Simulation summary

Calculations on the neutral point defect V(Co) (next to 4 Co, 4 Ir and 4 Ru) in tetragonal intermetallic TaRu₃IrCo₃ (P4̄m2, no. 115) (calculated in a cell of 32 atoms) with r2SCAN yield a mean density of states in a window of roughly ±0.4 eV centred on EF of 1.102 states/eV per atom. With PBEsol, we obtain for a neutral H interstitial in Zn7Al (C2/m) (32-atom cell) (remark: doubtful) a mean density of states in a window of roughly ±0.4 eV centred on EF of 0.310 states/eV per atom. With r2SCAN+D3(BJ)-ATM, we obtain for N substituting for O in La5Si3O (Fmmm) (1 in 4) (remark: doubtful: the cells may differ in a second way, such as a distortion that only some of them made, so their differences needn't come from the stated change) a mean density of states in a window of roughly ±0.4 eV centred on EF of 0.736 states/eV per atom. Calculations on the neutral point defect V(C) (site 1 of 2) in orthorhombic Ge₂Si₃C₃ (Amm2, no. 38) (calculated in a cell of 32 atoms) with r2SCAN yield a mean density of states in a window of roughly ±0.4 eV centred on EF of 0.091 states/eV per atom. Calculations on tetragonal intermetallic Hf₂Pt₉Pd (P4/mmm, no. 123) with r2SCAN-L (remark: doubtful) yield a mean density of states in a window of roughly ±0.4 eV centred on EF of 0.813 states/eV per atom. Calculations on a neutral H interstitial in Sc2TiZnN (P4/mmm) (30-atom cell) with WC yield a mean density of states in a window of roughly ±0.4 eV centred on EF of 0.554 states/eV per atom. With PBEsol, we obtain for the neutral point defect V(Ni) (next to 2 In, 6 Ni, 2 Sb and 1 Sn) in orthorhombic nickel indium tin antimonide (Ni₆In₂SnSb) (Pmm2, no. 25) (calculated in a cell of 30 atoms) a mean density of states in a window of roughly ±0.4 eV centred on EF of 0.609 states/eV per atom. Calculations on the neutral point defect V(Ga) (5-fold site) in tetragonal intermetallic CaNiGa₆ (P4/mmm, no. 123) (calculated in a cell of 32 atoms) with LDA yield a mean density of states in a window of roughly ±0.4 eV centred on EF of 0.329 states/eV per atom.